MgSn2O5 in Cmcm was studied in r2SCAN meta-GGA, where its volume equals 13 Å³/atom.
Within r2SCAN meta-GGA, anti-ThCr2Si2-type BiGd2O2 is found to have a volume of 21 Å³/atom.
Within r2SCAN meta-GGA, YMoN3 in R3c is found to have a volume of 12 Å³/atom.
Within r2SCAN meta-GGA, Nb2B3 in Cmcm is found to have a volume of 10 Å³/atom.